Computed values

Q: What does PBEsol give for AlB4N3P2 (space group No. 160) (-2% biaxial strain in the (0001) plane) (remark: without LO-TO splitting)?
A: The highest zone-center phonon is 1077 cm-1.

Task: estimate the LDA result for Zr2SSeTe2 (space group No. 156) (-3% biaxial strain in the (0001) plane) (remark: without LO-TO splitting).
Answer: highest zone-center phonon 324 cm-1

Q: What does PBEsol give for Bi2GeO5 (space group No. 36) (+3% biaxial strain in the (001) plane) (remark: without LO-TO splitting)?
A: The highest zone-center phonon is 794 cm-1.

Task: estimate the r2SCAN+D3(BJ) result for NaAgF2 (space group No. 11) (+1% uniaxial strain along [100]) (remark: without LO-TO splitting).
Answer: highest zone-center phonon 319 cm-1

Q: What does HSE06 give for Cd5Cu (space group No. 164) (remark: without LO-TO splitting)?
A: The highest zone-center phonon is 170 cm-1.

Q: What does MACE-MPA-0 (machine-learned potential) give for Ba2ScO3 (space group No. 71) (+1.5% uniaxial strain along [001]) (remark: without LO-TO splitting)?
A: The highest zone-center phonon is 374 cm-1.

Q: What does r2SCAN give for LaOsSi3 (space group No. 107) (on the lattice of LaFeSi3) (remark: without LO-TO splitting)?
A: The highest zone-center phonon is 429 cm-1.

Task: estimate the r2SCAN result for cadmium silicon diphosphide (CdSiP2) (space group No. 122) (at 0.5 GPa) (remark: without LO-TO splitting).
Answer: highest zone-center phonon 483 cm-1